At the a mean-field microkinetic model on RPBE//rev-vdW-DF2 (worse than guessing on published processes) level, Ru deposition on an Ru(0001) substrate by thermal ALD with sequential exposures to RuH2(PF3)4 and then CH3OH (doses: 10 Pa for 2 s then 100 Pa for 10 s, with 5 s purges) (remark: this model missed its lab check; no growth of Ru; that may be false, as this functional puts deposition too far uphill) shows a net Ru GPC at 100 °C of 0.00 atoms/nm², a net Ru GPC at 200 °C of 0.00 atoms/nm², a net Ru GPC at 300 °C of 0.00 atoms/nm² and a net Ru GPC at 400 °C of 0.00 atoms/nm². At the a mean-field microkinetic model on RPBE//rev-vdW-DF2 (worse than guessing on published processes) level, RuSi deposition on (110)-oriented, Ru/Si-terminated CsCl-type RuSi by thermal ALD with [RuCl2(CO)3]2 dosed before SiH3N(CH3)2 (doses: 10 Pa for 2 s then 100 Pa for 10 s, with 5 s purges) (remark: this model missed its lab check; growth from the precursor alone may be false; the model has no sink for the precursor's carbon, so any that stays limits growth; some by-products' volatility is assumed; saturation is unsure, as dense layers rebuild the surface; self-limited growth, off the film's composition) shows a net Ru GPC at 200 °C of 11 atoms/nm² and a net Si GPC at 200 °C of 1.3 atoms/nm².